First-principles data

| Formula | System | Functional | Remark | Result |
|---|---|---|---|---|
| SiO2(101) (α-cristobalite, single SiOH: 4.9 nm⁻²) | surface O atom (bonded to H and Si, and to In of the adsorbate; level with the adsorbate-free surface's top heavy atom) beside the adsorbed product of the step O-InMe2* + H2O → O-InMe(OH)* + CH4 (earlier: InMe3 binds at O-H and loses Me as CH4), 0.61 nm⁻² coverage | HSE06 ΔSCF on r²SCAN+rVV10 geometries | its lab check passed, but had no case like this; the product may have lower forms | O 1s core-level binding energy (CLBE, from the surface's pre-adsorption vacuum level, aligned to one measured peak) 539.50 eV; O 1s binding energy shift relative to the substrate peak 1.55 eV |
| OH-terminated m-HfO2(001) (7.6 bridging OH nm⁻²) | surface O atom (bonded to 2 Hf, and to Hf of the adsorbate; 0.6 Å below the adsorbate-free surface's top heavy atom; one of 2 alike) beside the adsorbed product of the step O-H* + Hf(NMe2)4 → O-Hf(NMe2)3* + HNMe2, 0.95 nm⁻² coverage | r²SCAN ΔSCF on r²SCAN+rVV10 geometries | its lab check passed, but had no case like this; the product may have lower forms | O 1s core-level binding energy (CLBE, from the surface's pre-adsorption vacuum level, aligned to one measured peak) 534.88 eV; O 1s binding energy shift relative to the substrate peak -0.42 eV; initial-state part of BE(O 1s) − BE(substrate O 1s) -0.44 eV; final-state contribution to the O 1s core-level shift relative to the substrate peak 0.02 eV |
| pristine surface of amorphous Al2O3 | surface O atom (bonded to 2 Al, and to Hf of the adsorbate; 0.2 Å above the adsorbate-free surface's top heavy atom; one of 2 alike) beside reacted HfCl4 (split into Cl3Hf (on Al and O) and Cl (on Al)), 0.90 nm⁻² coverage | PBEsol ΔSCF on r²SCAN+rVV10 geometries | its lab check passed, but had no case like this; one small patch, and a learned potential made the glass; other products may be lower | O 1s core-level binding energy (CLBE, from the surface's pre-adsorption vacuum level, aligned to one measured peak) 537.34 eV; O 1s binding energy shift relative to the substrate peak 0.45 eV |
| monoclinic HfO2(001) between TaN(001) electrodes | O atom (bonded to 4 Hf at 2.16 to 2.30 Å; 4.6 Å into the monoclinic HfO2(001) from the electrode's outer plane) in a stack | r²SCAN ΔSCF | atoms' shifts narrowly missed their lab check; one small model of the interface; the stack has a lower, rebuilt form; the oxide's binding energies are probably too high | BE(O 1s) from the Fermi level after calibration against a single measured line 531.61 eV |